Formula; System; Functional; Remark; Result
amorphous oxide with a metal composition of In:Ga:Zn = 1:4:1; O atom (bonded to 2 Ga and 1 Zn at 1.82 to 1.87 Å), quenched structure 5, no defects; HSE06 on r2SCAN geometries; "such values missed their lab check; a learned potential made the glass"; C_Q (e²qQ/h) of ¹⁷O 5.78 MHz
amorphous oxide with a metal composition of In:Ga:Zn = 1:1:2; "O atom (bonded to 2 In and 2 Zn; 3.68 Å from the defect) at an O vacancy holding two H (charge +2; as one H on metal and a hydroxyl; the missing O was bonded to 1 Ga and 2 Zn; nearest metals Ga at 1.9 Å, Zn at 2.0 Å, Zn at 2.5 Å, Ga at 3.3 Å and Zn at 3.4 Å)"; r²SCAN; "such values missed their lab check; a learned potential made the glass"; "C_Q (e²qQ/h) of ¹⁷O 3.38 MHz; electric field gradient asymmetry parameter 0.61"